Computed values

Compound  System  Method  Remark  Gibbs energy of the seventh transition state relative to the separated reactants (H transfer, 25 °C) [kJ/mol]  Gibbs free energy of intermediate 7 (adduct) relative to the separated reactants at 25 °C [kJ/mol]  Gibbs energy of the eighth transition state relative to the separated reactants (Si-N breaks, 25 °C) [kJ/mol]  ΔG(separated reactants → product complex) at 25 °C [kJ/mol]
H2PO4⁻-promoted hydrolytic scission of the Si–N bond of the Si3N4 model cluster Si(NH2)2(OH)-NHSiH3 in water  3 further explicit waters, etchant at 1 mol/L, associative path  PBE0-D3(BJ)/SMD//B3LYP-D4  this method missed its lab check  -9.1  -19.4  -3.6  -60.7
aqueous Si–N bond cleavage in Si(NHSiH3)F2-NHSiH3 (Si3N4 cluster model) by H2O with the assistance of H3PO4  3 further explicit waters, etchant at 1 mol/L, associative path  PBE0-D3(BJ)/SMD//B3LYP-D4  this method missed its lab check  21.3  2.1  27.2  -32.9